DFT results

the Ba₃Pd₂Ga₂ (100) surface [Immm] (thickness t = 8.7 Å) was studied in PBEsol, where its electron work function equals 2.75 eV.
The (100) surface of Sc5Al3 [I4/mmm] (10.9 Å film) was studied in r2SCAN, where its electron work function equals 3.48 eV.
The (010) surface of Y6AsSe5 [C2/m] (6.0 Å film) was studied in HSE12s, where its electron work function equals 2.58 eV.
A sheet of HfV2SnS8 [Pm] (1 layer) was studied in r2SCAN, where its electron work function equals 6.33 eV.
The (101) surface of Ru2CoAl3 [P4/mmm] (5.6 Å film) was studied in HISS (remark: doubtful: the cells may be in different spin or electronic states, so their differences needn't come from the stated change), where its electron work function equals 4.16 eV.
the HfIrAl₂ (010) surface [Cmcm] (thickness t = 19.1 Å) was studied in rMS-RPBEl, where its electron work function equals 3.49 eV.
Within N12, the Co₃Si (110) surface [Cmcm] (thickness t = 14.2 Å) is found to have an electron work function of 4.13 eV.
A (001) film of Hf2PtAu (about 13 Å thick (on the ordered crystal's own axes), with Sc for the outermost Hf) was studied in PBEsol, where its electron work function equals 2.92 eV.